DFT results

Formula & Space group & Case & Functional & Remark & Highest zone-center phonon [cm-1] \\
\hline
Na2Ag2TiSe4 & C222 & - & DFT (PBEsol) & without LO-TO splitting & 324 \\
ordered In0.5Ga0.5S & P2_1/m & +2.4% (010) biaxial strain, out-of-plane dimension fixed & DFT-LDA & without LO-TO splitting & 416 \\
molybdenum diphosphide & Cmc2_1 & +2% (100) biaxial strain, out-of-plane dimension fixed & DFT (PBEsol) & without LO-TO splitting & 496 \\
AuGeAs2 & C2/m & - & BLYP & without LO-TO splitting & 235 \\
LiCd2GaS4 & I-42m & (001) in-plane biaxial strain of +3% & HSE06 hybrid DFT & without LO-TO splitting & 339 \\
V5Fe & Cmmm & - & r2SCAN meta-GGA & without LO-TO splitting & 321 \\
RbCd3ZnPAs2 & Pmm2 & - & DFT (PBEsol) & without LO-TO splitting & 253 \\
La3CuSnSe7 & P6_3 & (0001) in-plane biaxial strain of -1.2% & DFT (PBEsol) & without LO-TO splitting & 254 \\